When gold-site arsenic in A15 Ta3Au (#223) (1 in 8) is calculated with TPSS (remark: doubtful: it includes the strain energy of another functional's geometry), the ΔE_sub is -0.63 eV.